Calculated properties

We ran r2SCAN on the Sr-Al-Bi compound Sr₅Al₅Bi (P6̄m2) and found that its V/N is 29.2 Å³/atom.

When YRhSb (P-62m) is calculated with r2SCAN, the lightness (L*) is 72, the CIELAB red-green coordinate a* is 0.00, the CIE b* is -1 and the C* (CIELAB color) is 1.